Computed values

When a Si dangling bond (backed by two O and one Ge) near the interface of SiO2 on Ge(001) (1.1 Å into the amorphous SiO2 from interface 2, total charge +1, reaction: Si-H + H on an anion → bare Si + H2) is calculated with HSE06 hybrid DFT (remark: one path at one site in one model; the bonds that change differ from those named; this method missed its lab check), the ETS − [E(DB⁰) + E(H2, gas) + E(h⁺ at Ge VBM)] is 0.01 eV and the EFS relative to isolated DB⁰ + H2(g) + h⁺ at the Ge VBM is -1.23 eV. When three-coordinated Ge defect (2 × Ge, 1 × O neighbors) near the interface of Ge(001) with Al2O3 (0.3 Å into the Ge from interface 2, the lower (001) face of Ge against Al2O3, total charge +1, reaction: among the atoms of Ge-H + H in a bond of the channel, a step that breaks Ge-H, Ge-H, Ge-H and O-Al and forms Ge-H, Ge-Ge and O-H) is calculated with r2SCAN meta-GGA (remark: one path at one site in one model; a more direct path may be much lower; more than one step, with one saddle converged; not checked against measurements), the ETS − [E(DB⁰) + E(H2, gas) + E(h⁺ at Ge VBM)] is 1.14 eV. We ran HSE06 hybrid DFT on a Ge3≡Ge• dangling bond near the GeO2/Ge(001) interface (1.5 Å into the Ge from interface 2, total charge +1, reaction: Ge-H + H on an anion → bare Ge + H2) (remark: one path at one site in one model; not checked against measurements) and found that its ETS − [E(DB⁰) + E(H2, gas) + E(h⁺ at Ge VBM)] is 0.61 eV.